Simulation summary

DFT-r2SCAN predicts that triclinic Cd₂Mn₂SSe₃ (space group P1) (-1.2% uniaxial strain along [001]) has a lattice constant a of 4.205 Å, a lattice constant b of 6.876 Å, a lattice constant c of 7.190 Å, a density of 4.821 g/cm³, a mean distance to the nearest neighbour of 2.520 Å and a shortest distance from S to its first shell of neighbours of 2.448 Å.

DFT-r2SCAN gives CaPdPO6 (space group P312) (-3.6% biaxial strain in the (0001) plane) a lattice constant a of 4.702 Å, a lattice constant c of 5.161 Å, a density of 4.595 g/cm³, a mean distance to the nearest neighbour of 1.785 Å, a shortest distance from P to its first shell of neighbours of 1.685 Å and a longest distance from P to its first shell of neighbours of 1.685 Å.